crystal; case; method; remark; result
the reaction MoCl5* → MoCl4* + Cl* on Mo(321) precovered with 7.2 Cl per nm²; 1.11 nm² cell; harmonic transition-state theory on RPBE//rev-vdW-DF2; "the layer rearranges into a higher form than its reference, and a lower one may exist; an adsorbed state may be short-lived; it may split as it lands; the barrier may be too high, as the path starts above the reactants' lowest state; no saddle was found on the path"; log10 of the backward rate constant in s⁻¹ (300 °C, per site at unit coverages) -5.3
cyclo[CH(CH2CH3)CH2CH2CH2CH2]* → cyclo[C(CH2CH3)CH2CH2CH2CH2]* + H* on Rh(100); -; harmonic transition-state theory on RPBE//rev-vdW-DF2; -; "log10 of the backward rate constant in s⁻¹ (300 °C, per site at unit coverages) 7.5; log10 of the reaction probability per collision from the gas (300 °C) -15.8"
reaction Si3H8* → SiH3SiHSiH3* + H* on Ni-terminated δ-Ni2Si(100) (axes b < a < c) precovered with 2.9 CH2CHCH2 per nm²; surface cell area 1.05 nm²; harmonic transition-state theory on rev-vdW-DF2; "this method missed its lab check on clean surfaces' barriers; the layer rearranges into a higher form than its reference, and a lower one may exist; an adsorbate has partly split; an adsorbed state may be short-lived"; log10 of the backward rate constant in s⁻¹ (300 °C, per site at unit coverages) 9.8
chlorine transfer to the surface (SiCl4* → SiCl3* + Cl*) on Si-terminated NiSi2(111) with an initial Si adatom density of 13.0 nm⁻²; surface cell area 1.15 nm²; harmonic transition-state theory on rev-vdW-DF2; "this method missed its lab check on clean surfaces' barriers; the surface itself rearranges; the saddle is mainly another motion than the bond's breaking"; log10 of the backward rate constant in s⁻¹ (300 °C, per site at unit coverages) -0.7
loss of one Cl atom from adsorbed SiCl2I2 to the Si/Ti-terminated Ti5Si3(0001) surface, leaving SiClI2* and Cl*; -; harmonic transition-state theory on r²SCAN+rVV10//rev-vdW-DF2; "the same calculation in rev-vdW-DF2 missed its lab check on barriers; run without spin, with rev-vdW-DF2's change with spin added; the program warned about an electronic state; it probably has a faster way to split; only an estimate, as no saddle converged; a reactant or product has no intact minimum"; log10 of the backward rate constant in s⁻¹ (300 °C, per site at unit coverages) -9.5
reaction Ru(C6H6)* + O* → Ru(cyclo[CCHCHCHCHCH])* + OH* on Ru(0001); -; harmonic transition-state theory on r²SCAN+rVV10//rev-vdW-DF2; "the same calculation in rev-vdW-DF2 missed its lab check on barriers; an adsorbate's ring lies on the surface, and has nearly left its metal"; log10 of the backward rate constant in s⁻¹ (300 °C, per site at unit coverages) 1.4
the reaction CO* → C* + O* on Si-terminated tetragonal WSi2(112) precovered with 14.5 Si per nm²; 1.24 nm² cell; harmonic transition-state theory on rev-vdW-DF2; "this method missed its lab check on clean surfaces' barriers; the surface itself rearranges; the layer rearranges into a lower form than its reference; an adsorbed state may be short-lived; the search may have missed a lower arrangement of the layer"; log10 of the backward rate constant in s⁻¹ (300 °C, per site at unit coverages) -9.3
AlH(CH3)2(ad) → Al(CH3)2(ad) + H(ad) on Al/Sc-terminated Al3Sc(111) precovered with 8.6 × 10¹⁴ Br atoms/cm²; surface cell area 1.16 nm²; harmonic transition-state theory on RPBE//rev-vdW-DF2; "the layer rearranges into a higher form than its reference, and a lower one may exist; an adsorbed state may be short-lived; the saddle has no imaginary mode on a rigid slab"; log10 of the backward rate constant in s⁻¹ (300 °C, per site at unit coverages) 3.2
reaction Ni(CH3N(CH3)CH2C(CH3)O)(dmap)* → Ni(dmap)* + CH3N(CH3)CH2C(CH3)O* on Al-terminated Ni2Al3(10-11); dmap: 1-dimethylamino-2-propoxide; harmonic transition-state theory on rev-vdW-DF2; this method missed its lab check on barriers; log10 of the backward rate constant in s⁻¹ (300 °C, per site at unit coverages) -3.8
reaction SiH2Cl2* → SiH2Cl* + Cl* on Si-terminated Mo3Si(110) precovered with 3.7 PF3 per nm²; surface cell area 1.35 nm²; harmonic transition-state theory on RPBE//rev-vdW-DF2; the layer rearranges into a higher form than its reference, and a lower one may exist; "log10 of the backward rate constant in s⁻¹ (300 °C, per site at unit coverages) 3.8; log10 of the reaction probability per collision from the gas (300 °C, if the layer doesn't block it) -16.9"
I transfer from adsorbed SiH2I2 to the surface, leaving adsorbed SiH2I, on Si-terminated C54-TiSi2(111) already bearing 3.7 N(CH3)2 per square nanometer; surface cell area 1.36 nm²; harmonic transition-state theory on r²SCAN+rVV10//rev-vdW-DF2; "the same calculation in rev-vdW-DF2 missed its lab check on clean surfaces' barriers; the layer rearranges into a higher form than its reference, and a lower one may exist"; log10 of the backward rate constant in s⁻¹ (300 °C, per site at unit coverages) 2.2
the reaction Si3H8* → SiH3SiH2* + SiH3* on Ru/Si-terminated CsCl-type RuSi(110) precovered with 2.1 tmm per nm²; 0.97 nm² cell, tmm: trimethylenemethane; harmonic transition-state theory on RPBE//rev-vdW-DF2; "a bond is so stretched that an adsorbate may be little more than its pieces; the barrier may be far too high, as the path may not begin at the reactant's lowest pose; the layer rearranges into a higher form than its reference, and a lower one may exist"; log10 of the backward rate constant in s⁻¹ (300 °C, per site at unit coverages) -7.1
reaction Hf(N(CH3)2)2CpN* → Hf(N(CH3)2)2(Cp)* + N* on Hf/N-terminated HfN(100); -; harmonic transition-state theory on optB88-vdW//rev-vdW-DF2; "the same calculation in rev-vdW-DF2 missed its lab check on barriers; a lower minimum than the products' lies just after the saddle; only an estimate, as no saddle converged"; log10 of the backward rate constant in s⁻¹ (300 °C, per site at unit coverages) 9.7
reaction Mo((CH3)3CNH)((CH3)3CN)N* → Mo((CH3)3CN)N* + (CH3)3CNH* on Mo/N-terminated β-Mo2N(001); -; harmonic transition-state theory on optB88-vdW//rev-vdW-DF2; "the same calculation in rev-vdW-DF2 missed its lab check on barriers; the program warned about an electronic state"; log10 of the backward rate constant in s⁻¹ (300 °C, per site at unit coverages) 9.6
the reaction CH2N* → HCN* + H* on Al-terminated θ-CuAl2(001) precovered with 8.2 N per nm²; 1.46 nm² cell; harmonic transition-state theory on rev-vdW-DF2; "this method missed its lab check on clean surfaces' barriers; the surface itself rearranges; the layer rearranges into a higher form than its reference, and a lower one may exist; the layer rearranges into a lower form than its reference; the layer has a lower arrangement that the search missed; the search may have missed a lower arrangement of the layer; may include a further rebuilding of the surface"; log10 of the backward rate constant in s⁻¹ (300 °C, per site at unit coverages) 9.6
the reaction SiH3Cl* → SiH3* + Cl* on Si-terminated MnP-type RhSi(011) (axes b < a < c) precovered with 12.6 Si per nm²; 1.58 nm² cell; harmonic transition-state theory on RPBE//rev-vdW-DF2; "the surface itself rearranges; the search may have missed a lower arrangement of the layer"; log10 of the backward rate constant in s⁻¹ (300 °C, per site at unit coverages) -2.0
reaction Ru(C6H6)(chd)* → Ru(cyclo[CH2CHCHCHCHCH])(C6H6)* + H* on Al/Ru-terminated RuAl(110); chd: 1,3-cyclohexadiene; harmonic transition-state theory on optB88-vdW//rev-vdW-DF2; "the same calculation in rev-vdW-DF2 missed its lab check on barriers; an adsorbate's ring lies on the surface, and has nearly left its metal; the barrier may be too low, as DFT didn't follow the whole path"; log10 of the backward rate constant in s⁻¹ (300 °C, per site at unit coverages) -6.2
HCHO* → HCO* + H* on Ir(111) precovered with 7.8 Cl/nm²; surface cell area 1.03 nm²; harmonic transition-state theory on r²SCAN+rVV10//rev-vdW-DF2; "the same calculation in rev-vdW-DF2 missed its lab check on clean surfaces' barriers; the layer rearranges into a higher form than its reference, and a lower one may exist; the search may have missed a lower arrangement of the layer"; log10 of the backward rate constant in s⁻¹ (300 °C, per site at unit coverages) 6.9
surface reaction SiHBr2(a) → SiHBr(a) + Br(a) on the Si termination of hexagonal MoSi2(10-11); -; harmonic transition-state theory on rev-vdW-DF2; "this method missed its lab check on barriers; the surface itself rearranges; the path may not begin at the reactant's pose"; log10 of the backward rate constant in s⁻¹ (300 °C, per site at unit coverages) 6.1
Si3H8* + Cl* → SiH3SiH2SiH2* + HCl* step on the (111) surface of NiSi, Ni/Si-terminated and precovered with 6.9 Cl per nm²; surface cell area 1.16 nm²; harmonic transition-state theory on optB88-vdW//rev-vdW-DF2; "the same calculation in rev-vdW-DF2 missed its lab check on clean surfaces' barriers; the surface itself rearranges"; log10 of the backward rate constant in s⁻¹ (300 °C, per site at unit coverages) 2.1
Si3H8* + I* → SiH3SiH2SiH2* + HI* at the Si-terminated (10-12) facet of TaSi2 with 6.5 I per nm² already preadsorbed; surface cell area 1.53 nm²; harmonic transition-state theory on r²SCAN+rVV10//rev-vdW-DF2; "the same calculation in rev-vdW-DF2 missed its lab check on clean surfaces' barriers; the surface itself rearranges; an adsorbed state may be short-lived; the barrier may be too high, as the path starts above the reactants' lowest state; the layer rearranges into a higher form than its reference, and a lower one may exist; the search may have missed a lower arrangement of the layer; a lower path, on which other bonds change too, may exist"; log10 of the backward rate constant in s⁻¹ (300 °C, per site at unit coverages) 0.5
the reaction Al(CH3)3* → Al(CH3)2* + CH3* on Al-terminated Al3Ti(110) precovered with 3.6 CH3CH(CH3)O per nm²; 1.4 nm² cell; harmonic transition-state theory on rev-vdW-DF2; "this method missed its lab check on clean surfaces' barriers; the layer rearranges into a higher form than its reference, and a lower one may exist; an adsorbed state may be short-lived; the saddle has no imaginary mode on a rigid slab"; log10 of the backward rate constant in s⁻¹ (300 °C, per site at unit coverages) 2.6
reaction SiH3CH3* → CH3* + SiH3* on Si-terminated PtSi(011) (axes b < a < c) precovered with 5.1 F per nm²; surface cell area 1.58 nm²; harmonic transition-state theory on optB88-vdW//rev-vdW-DF2; "the same calculation in rev-vdW-DF2 missed its lab check on clean surfaces' barriers; the surface itself rearranges; the layer rearranges into a higher form than its reference, and a lower one may exist"; log10 of the backward rate constant in s⁻¹ (300 °C, per site at unit coverages) -5.6
CH4(ads) → CH3(ads) + H(ads) on Si-terminated NbSi2(10-12) at a CH3 precoverage of 7.8 nm⁻²; surface cell area 1.53 nm²; harmonic transition-state theory on RPBE//rev-vdW-DF2; "the surface itself rearranges; the layer rearranges into a higher form than its reference, and a lower one may exist; may include a further rebuilding of the surface"; log10 of the backward rate constant in s⁻¹ (300 °C, per site at unit coverages) 5.8